cubic perovskite strontium zirconate, ε_biax = +3% in the (111) plane, all other strains zero by TPSS → electron effective mass 0.51 electron masses
LiNiSn4 (I4/mcm) by DFT (PBE) → largest spin moment on one atom 0.000 μB